Formula & Symmetry & System & Functional & Remark & Formation energy [eV/atom] \\
\hline
TaW & P$\bar{1}$, #2 & - & mBEEF & doubtful: it includes the strain energy of another functional's geometry & -0.06 \\
W$_6$Mo & Fmmm, #69 & - & mBEEF & doubtful: it includes the strain energy of another functional's geometry & 0.01 \\
NaCuCd$_4$In$_2$S$_8$ & Amm2, #38 & - & WC & - & -0.64 \\
LuWO$_4$ & C2/c, #15 & - & PBEsol & - & -2.73 \\
Ti$_2$Cu$_3$Al & P6$_3$/mmc, #194 & - & r²SCAN & - & -0.28 \\
Bi$_2$P$_2$TeS & Pmn2$_1$, #31 & - & PBEsol & - & -0.01 \\
MgCd3Te4 & Cm & - & PBEsol & - & -0.49 \\
HfZrSi2 & P4/mmm & - & optB88-vdW & doubtful: it includes the strain energy of another functional's geometry & -0.62 \\
Ag$_3$InTiSe$_4$ & P$\bar{4}$3m, #215 & - & LDA & - & -0.34 \\
HgGeSe & P2$_1$/m, #11 & - & SCAN+rVV10 & doubtful: it includes the strain energy of another functional's geometry & -0.10 \\
WMoSe$_2$Te$_2$ & C2/m, #12 & freestanding sheet, 1-layer-thick film & SevenNet-l3i5+D3(BJ) (machine-learned potential) & - & -0.27 \\
CdAl$_4$SbP$_3$Se & Pm, #6 & - & HSE06 & - & -0.59 \\